AgSc(CO3)2 (space group P63/m)
functional: r2SCAN meta-GGA
G-modulus: 21 GPa
modulus of elasticity: 58 GPa

SmBS3 (space group Pna21), (100) surface, another cut
functional: r2SCAN meta-GGA
surface energy: 0.97 J/m²

TaNbBC (space group Cmcm)
functional: DFT (PBEsol)
G-modulus: 176 GPa
modulus of elasticity: 440 GPa

CaLu2O4 (space group Cmcm)
functional: r2SCAN meta-GGA
incompressibility: 143 GPa